formula & space group & case & theory & calculated lowest direct bandgap [eV] \\
\hline
Sn2GeSiO8 & Cmmm & +4.5% (001) biaxial strain & HSE06 & 2.417 \\
AlScYN3 & P3m1 & under uniaxial strain of -2.4% in the [1-100] direction & HSE06 & 2.473 \\